Computed values

* pristine RuAl(110), surface Ru atom (bonded to 6 Al and 4 Ru, and to 2 Cl of the adsorbate; 0.2 Å above the adsorbate-free surface's top heavy atom) beside reacted SiCl4 (split into Cl2Si (on Ru) and 2 × Cl (on Al and Ru)), coverage = 1.00/nm2: r2SCAN ΔSCF on r2SCAN+rVV10 geometries (remark: its lab check passed, but had no case like this; other products may be lower) binding energy offset of the ruthenium 3d5/2 photoemission peak from the substrate's own peak 0.20 eV, initial-state contribution to the Ru 3d5/2 core-level shift relative to the substrate peak 0.39 eV, final-state component of the Ru 3d5/2 CLS (referenced to the substrate line) -0.19 eV